Compound, Symmetry, System, Theory, Remark, Result
B7NP6, I-4m2, -3.6% uniaxial strain along [001], DFT (r2SCAN), -, calculated minimum direct energy gap 0.584 eV
IrRu3, "Cmmm, no. 65", -, DFT (r2SCAN), -, calculated band gap 0.00 eV
NbW2Mo2C5, "P3m1, no. 156", -, HISS, -, DOS near EF (about ±0.2 eV) 0.212 states/eV per atom
Pb2SnSeTe2, "C2, no. 5", -, DFT-PBEsol, doubtful: it relaxed to a cell whose proportions differ from the given one's by over 8%, calculated band gap 0.00 eV
Mg4Sb5As3, P1, -, MS2, -, V/N 32.1 Å³ per atom
BaMg2O3, Immm, -, hybrid DFT (HSE06), -, calculated band gap 4.74 eV
PbGeTe4, "I422, no. 97", ε_biax = -0.5% in the (001) plane, DFT (r2SCAN), -, DOS near EF (about ±0.2 eV) 0.137 states/eV per atom; strain energy per atom 0.454 meV per atom; mean in-plane stress σ∥ (positive = tensile) -0.451 GPa
cadmoselite (CdSe), -, uniaxial strain ∥ [11-20]: +0.75%, DFT-PBEsol, without LO-TO splitting, highest-frequency Γ mode without LO–TO splitting 184 cm-1